r2SCAN meta-GGA gives the point defect v$_{Bi}$[0] in Na$_3$Sr$_2$CaSb$_2$Bi [Amm2, #38] (36-atom supercell) a net magnetic moment of the simulation cell (spin only) of 1 Bohr magnetons and a largest atomic spin magnetic moment of 0.081 Bohr magnetons.